{"formula": "tantalum nitride (TaN)", "sg": "P-62m", "case": "bound F–vacancy pair, with the vacancy on the Ta site,, lowest-energy Ta site, F coordinated by 3 Ta and 6 N", "xc": "r2SCAN", "nearest F–Ta separation [angstrom]": 2.06, "nearest F–N separation [angstrom]": 2.35, "off-centre distance of fluorine from the closest ideal tantalum site (vacated) [angstrom]": 1.83}